Computed values

When the etch step (*O)3Si(OCH3) + HF(g) → (*O)2SiF(OCH3) + *OH (HF breaking the Si-O back bond) on (101) α-cristobalite SiO2 bearing 4.9 OCH3 groups per nm² (1.63 nm² surface cell) is calculated with r²SCAN+rVV10, the highest occupied level of the slab (before the step, relative to vacuum) is -6.72 eV, the lowest unoccupied level of the slab (before the step, relative to vacuum) is -0.48 eV and the change in the cell's outward dipole (at the transition state, from the surface before the step) is -0.07 e Å.